Calculated properties

At the r2SCAN on HSE06 geometries level, Ge on Al's site next to Zn on Al's site in wurtzite AlN in P63mc (charge +1, spin 1/2, about C1 symmetry) shows a total spin-up minus spin-down population of the Al atoms of 0.00 electrons, a total spin-up minus spin-down population of the Ge atoms of 0.00 electrons, a total spin-up minus spin-down population of the N atoms of 0.94 electrons and a total spin-up minus spin-down population of the Zn atoms of 0.06 electrons.
According to PBEsol on HSE06 geometries, the Mg_Al–La_Al center in sapphire (Al₂O₃) (defect charge 0, electron spin 1/2, point symmetry ~C1) has a total spin-up minus spin-down population of the Al atoms of 0.00 electrons, a total spin-up minus spin-down population of the La atoms of 0.04 electrons, a total spin-up minus spin-down population of the Mg atoms of 0.00 electrons and a total spin-up minus spin-down population of the O atoms of 0.96 electrons.
According to PBEsol on HSE06 geometries, Al on B's site next to C on B's site in h-BN in P63/mmc (at the measured lattice, charge 0, spin 1/2, about C1 symmetry) has a total spin-up minus spin-down population of the Al atoms of 0.03 electrons, a total spin-up minus spin-down population of the B atoms of 0.35 electrons, a total spin-up minus spin-down population of the C atoms of 0.43 electrons and a total spin-up minus spin-down population of the N atoms of 0.19 electrons.
According to HSE06 hybrid DFT, the Hᵢ–Al_Ti center in rutile (TiO₂) (defect charge +1, electron spin 1/2, point symmetry ~C1) has a total spin-up minus spin-down population of the Al atoms of -0.01 electrons, a total spin-up minus spin-down population of the H atoms of 0.00 electrons, a total spin-up minus spin-down population of the O atoms of 1.05 electrons and a total spin-up minus spin-down population of the Ti atoms of -0.05 electrons.
At the PBEsol on HSE06 geometries level, the Ta_Hf–Al_Hf center in ferroelectric orthorhombic HfO₂ (defect charge +1, electron spin 1/2, point symmetry ~C1) (remark: the electron may be partly the host's own) shows a total spin-up minus spin-down population of the Al atoms of -0.01 electrons, a total spin-up minus spin-down population of the Hf atoms of -0.01 electrons, a total spin-up minus spin-down population of the O atoms of 1.02 electrons and a total spin-up minus spin-down population of the Ta atoms of 0.00 electrons.